[DD-r²SCAN] 4H-silicon carbide, missing C atom, energetically preferred configuration in each charge state (remark: not checked against measurements): minimum principal component of the elastic dipole tensor for q = 0 (positive = expansive) = -13.3 eV, intermediate eigenvalue of the elastic dipole tensor in charge state 0 (positive for lattice expansion) = -8.8 eV, highest principal component of the elastic dipole tensor, P_max (charge state 0, positive for expansion of the host) = 14.1 eV
[r²SCAN-D4/SMD//B3LYP-D4] cleavage of the Si–Si bond in the Si cluster model Si(SiH3)(OH)F-SiH3 by aqueous F⁻, extra explicit waters: 3, etchant: 1 M, mechanism: associative (remark: this method missed its lab check): Gibbs free energy barrier at 25 °C (largest rise from the reactants or any preceding minimum) = 40.3 kJ mol⁻¹, log10 of the pseudo-first-order Eyring rate constant per bond in s⁻¹ at 25 °C and 1 mol/L etchant = 5.7
[RPBE//rev-vdW-DF2] atomic Cl adsorbed on Si-terminated tetragonal MoSi2(112) precovered with 14.5 O per nm², 1.24 nm² cell (remark: the same calculation in rev-vdW-DF2 missed its lab check on clean surfaces; the surface itself rearranges; the layer rearranges into a higher form than its reference, and a lower one may exist; the layer has a lower arrangement that the search missed; may include a further rebuilding of the surface): chemisorption or physisorption energy (negative if bound) = -2.88 eV, shift in adsorption energy vs. the clean surface (positive if weaker) = 0.57 eV
[DFT-r2SCAN] amorphous InGaZnO_x (In/Ga/Zn molar ratio 2/2/1), O atom (bonded to 2 In and 1 Ga; 3.73 Å from the defect) at interstitial H (charge -1; as a hydroxyl; nearest metals Ga at 2.3 Å, In at 2.7 Å, Ga at 2.9 Å, In at 2.9 Å and Ga at 2.9 Å) (remark: not checked against measurements; a learned potential made the glass; metals trap two of the electrons, and in HSE06 such forms are almost never as stable as charge +1; without the cell's charged background, about 0.2 eV higher per unit of positive charge; with the core hole its sign may differ): initial-state O 1s binding energy relative to the average for oxygen in the defect-free film = -0.11 eV, change in the atom's initial-state O 1s binding energy on introducing the defect = -0.01 eV
[harmonic transition-state theory on r²SCAN+rVV10//rev-vdW-DF2] *Al(C2H5)3 + *TiBr4 → *Al(C2H5)3Br + *TiBr3 on Al-terminated Al3Ti(110) (remark: the same calculation in rev-vdW-DF2 missed its lab check on barriers; may include the slab's own magnetism; the program warned about an electronic state; the saddle is only one stage's, and another may be higher; DFT didn't follow the whole path; a reactant or product has no intact minimum): log10 of the reverse rate coefficient in s⁻¹ per surface site at 300 °C, for unit coverages of the reacting species = 9.8
[ωB97M-V/SMD//B3LYP-D4 with 12 explicit outer waters] aqueous [Fe(C5HF6O2)(H2O)4]²⁺, octahedral, sextet, ligand bound by 2 carbonyl O; ligand, in any protonation state: hexafluoroacetylacetonate: net IAO charge on the outer-sphere waters = 0.74 e
[DFT-PBEsol] Sb substituting for Si at the metastable form of the coincidence interface of Si-terminated NiSi2(111) with O-terminated α-quartz SiO2(0001), area per solute 0.88 nm², supercell with 7:4 surface cells, rotation angle 19.1°, in-plane strains in SiO2 of 2.4% and 2.4% (remark: not checked against measurements; an idealized interface, with no sites tried inside the SiO2; the partner has distorted; the clean interface may be only metastable): min E_seg vs. substitutional solute in bulk NiSi2 (E_seg < 0: segregation favored) = -2.25 eV
[ωB97M-V/SMD//B3LYP-D4] the aqueous oxidation of the Si-Si bond of Si(SiH3)2(OH)-SiH3 (a cluster model of silicon) by H2O2, 6 further explicit waters, etchant at 1 mol/L, multistep oxidation (remark: this method missed its lab check; the change with temperature is unreliable): Gibbs free energy barrier at 80 °C (largest rise from the reactants or any preceding minimum) = 98.6 kJ mol⁻¹, log10 of the pseudo-first-order Eyring rate constant per bond in s⁻¹ at 80 °C and 1 mol/L etchant = -1.7
[DFT-HSE06] cubic diamond (carbon), Cu substitutional, charge -1, spin 1, about C2v symmetry, nucleus: C with 3 C at 1.47 to 1.50 Å and 1 Cu at 1.77 Å, 1.77 Å from the atom with the most spin, mean of 2 alike: carbon-13 contact hyperfine coupling = 7.71 MHz, dipolar part of the ¹³C hyperfine interaction, (A∥ − A_iso)/2 = 8.07 MHz, N↑ − N↓ in the atom's Voronoi cell = 0.127 electrons, s-orbital spin population in the atom's PAW sphere = 0.005 electrons, p contribution to the site's PAW-sphere spin magnetisation = 0.081 electrons
[r²SCAN+rVV10//rev-vdW-DF2] SiH/Mo(321), slab cell with a surface area of 1.11 nm²: adsorbate formation energy averaged over the layer, 0.9 nm⁻², with chemical potentials set by SiH4(g) and H2(g) = -2.05 eV, adsorbate formation energy averaged over the layer, 3.6 nm⁻², with chemical potentials set by SiH4(g) and H2(g) = -1.96 eV, adsorbate formation energy averaged over the layer, 5.4 nm⁻², with chemical potentials set by SiH4(g) and H2(g) = -1.84 eV, adsorbate formation energy averaged over the layer, 7.2 nm⁻², with chemical potentials set by SiH4(g) and H2(g) = -1.75 eV, adsorbate formation energy averaged over the layer, 9.0 nm⁻², with chemical potentials set by SiH4(g) and H2(g) = -1.65 eV, adsorbate formation energy averaged over the layer, 10.8 nm⁻², with chemical potentials set by SiH4(g) and H2(g) = -1.61 eV
[RPBE on rescaled rev-vdW-DF2 geometries] H penetration into Cu(100), θ_H = 1.7 atoms/nm², lowest surface minimum → lowest subsurface minimum ≤ 2.15 Å deep: overall classical barrier height (ZPE excluded) = 0.95 eV
[HSE06 on r²SCAN geometries] single Zn interstitial in amorphous SiOₓ, x = 1.5, defect charge +2, EF at mid-gap, mean over cells (lowest-energy site in each) (remark: not checked against measurements; the glass is a bond-switching model): solution energy referenced to the isolated Zn atom = 2.47 eV
[HSE06 on r²SCAN geometries] a-In-Ga-O (cation ratio In:Ga = 1:1), Ga atom (bonded to 4 O at 1.85 to 1.94 Å), no defects, quench #1 (remark: such values missed their lab check; a learned potential made the glass; the sign means little, as η is near 1): ⁷¹Ga quadrupolar coupling constant C_Q = 11.6 MHz
[optB88-vdW//rev-vdW-DF2] Cu(hfac)(vtms) adsorbed on Al-terminated θ-CuAl2(001) precovered with 5.5 CH3 per nm², 1.83 nm² cell, hfac: hexafluoroacetylacetonate, vtms: vinyltrimethylsilane, SiC5H12 (remark: the same calculation in rev-vdW-DF2 missed its lab check on clean surfaces; the surface itself rearranges; the layer rearranges into a higher form than its reference, and a lower one may exist; it may split as it lands): chemisorption or physisorption energy (negative if bound) = -2.58 eV, shift in adsorption energy vs. the clean surface (positive if weaker) = 1.10 eV
[transition-state theory on HSE06-D3(BJ)//r²SCAN+rVV10] hydroxylated monoclinic ZrO2(-111), with 4.5 bridging OH per nm², reaction O-H* + MoO2Cl2 → O-MoO2Cl* + HCl at a full inhibitor layer of (dimethylamino)trimethylsilane (bound by SiMe3(NMe2) + H* → SiC3H9* + C2H7N; 3.0 per nm²), less one molecule per cell,, 1.33 nm² cell, gas at 10 Pa (remark: not checked against measurements; from a constrained structure, not a true saddle; the products lie above the transition state; with estimated vibrations): log10(net TOF / s⁻¹) at 250 °C, without competing reactions = 4.2, log10(net TOF / s⁻¹) at 400 °C, without competing reactions = 4.2, log10(net TOF / s⁻¹) at 550 °C, without competing reactions = 4.1
[LDA on r²SCAN+rVV10 geometries] Y in place of Hf at the 180° domain wall on (010) in polar orthorhombic (Pca21) Hf0.5Zr0.5O2, with the tetragonal pattern reversed and the polar layers in register, which is locally Pbca, cations ordered in planes that alternate along c, charge -1, defect at (0, 0, 0) of the non-polar parent's cell, one defect per 53 Å² of wall (remark: not checked against measurements; uncorrected for its images' field, which can attract the wall): energy of attraction between the defect and the domain wall (negative if they repel) = 0.036 eV, energy difference between the two domains (absolute value) = 0.001 eV
[harmonic transition-state theory on rev-vdW-DF2] MoNBr* dissociation to MoN* and Br* on the Mo/N termination of β-Mo2N(001) (remark: this method missed its lab check on barriers; the saddle has no imaginary mode on a rigid slab): decadic logarithm of the forward rate coefficient in s⁻¹ at 200 °C = 5.8, decadic logarithm of the forward rate coefficient in s⁻¹ at 300 °C = 7.0, decadic logarithm of the forward rate coefficient in s⁻¹ at 400 °C = 7.9, log10 of the reverse rate coefficient in s⁻¹ per surface site at 300 °C, for unit coverages of the reacting species = 10.2
[PBEsol on r²SCAN geometries] single Cu impurity in OSG (SiCOH) with a CH3/Si ratio of 1, in charge state 0, mean value across supercells (remark: not checked against measurements; the glass is a bond-switching model; charge or spin leaves the guest in some cells; a lower path may be missing): migration barrier over 10 Å from the lowest-energy site = 1.66 eV
[B3LYP-D4/C-PCM] aqueous cleavage of the Si-O bond of Si(OH)-O at a corner of the prism Si6O9, on the edge between its two triangles, whose other corners bear H (a cluster model of SiO2) by F⁻, extra explicit waters: 3, etchant: 1 M, mechanism: associative (remark: this method missed its lab check): increase in Gibbs energy at 25 °C across the pair of points setting the barrier in ωB97M-V = 65.4 kJ mol⁻¹
[DFT-HSE06] Ga3RuY [Pm-3m, #221], after r2SCAN structural relaxation: ρ₀λ figure of merit in the constant-mean-free-path approximation = 22.6 ×10⁻¹⁶ Ω m²
[DFT-r2SCAN] an extra Ru atom in amorphous Ir45Ta55, relaxed from the largest voids, mean over sites (remark: a learned potential made the glass): atoms-in-molecules (AIM) charge on Ru at the saddle of the easiest diffusion jump = -0.77 e, Ru Bader volume in the transition state for the lowest-barrier migration hop = 17.3 Å³, magnetic moment on Ru at the transition state for the lowest-energy-barrier hop = 0.0 μB, nearest-neighbor distance of Ru at the saddle point of the lowest-barrier hop = 2.51 angstrom
[r²SCAN + dilute-defect thermodynamics with r²SCAN vibrations] titanium monosilicide [Pnma, #62], interstitial Si, non-split, open-site interstitial, lowest E_f of those found (remark: not checked against measurements; uses lower magnetic states in which it wasn't relaxed): lg cd at thermal equilibrium, 400 °C, stoichiometric material, cd per lattice site = -30.6, log10 of the equilibrium defect concentration per lattice site at 400 °C with 0.2 at.% excess Si = -19.4, log10 of the equilibrium defect concentration per lattice site at 400 °C with 0.2 at.% excess Ti = -41.1
[r²SCAN+SOC + Boltzmann transport with a constant mean free path] gamma-NiZrH3, r²SCAN meta-GGA geometry, axes labelled b, c, a from longest to shortest (remark: the same calculation in r2SCAN missed its lab check): apparent carrier density 1/(e·abs(⟨RH⟩)) at 295 K = 7.26 ×10²² cm⁻³, Hall mobility at 295 K normalized to a 1 nm mean free path = 0.597 cm²/(V s)
[DFT-HSE06] hexagonal boron nitride, Br on the N site: luminescence band width at 300 K for capture of an electron by the defect with charge +1 = 0.74 eV